Calculated properties

diamond cubic Si (Fd-3m), interstitial Ir, charge 0, spin 1/2, about Cs symmetry, nucleus: Si with 4 Si at 2.33 to 2.53 Å and 1 Ir at 2.38 Å, 4.69 Å from the atom with the most spin by PBEsol on HSE06 geometries (remark: the isotropic part lacks core polarization) => isotropic ²⁹Si hyperfine coupling a -10.0 MHz, axial ²⁹Si hyperfine coupling b (A∥ = a + 2b) -10.9 MHz
4H-silicon carbide (#186), vacancy-B pair (V_{C}–B_{Si}), 4H polytype, charge 0, spin 1/2, on the hexagonal site of C and the quasi-cubic site of Si, about Cs symmetry, nucleus: Si with 3 C at 1.88 Å, with the most spin by HSE06 (remark: the isotropic part lacks core polarization) => isotropic ²⁹Si hyperfine coupling a -398 MHz, axial ²⁹Si hyperfine coupling b (A∥ = a + 2b) -51.3 MHz
β-silicon nitride (#176), As on the Si site (As_{Si}), charge -2, spin 1/2, about C1 symmetry, nucleus: Si with 4 N at 1.70 to 1.76 Å, 2.91 Å from the atom with the most spin by r²SCAN on HSE06 geometries (remark: this charge is never the stable one; the isotropic part lacks core polarization) => isotropic ²⁹Si hyperfine coupling a -20.2 MHz, axial ²⁹Si hyperfine coupling b (A∥ = a + 2b) -1.32 MHz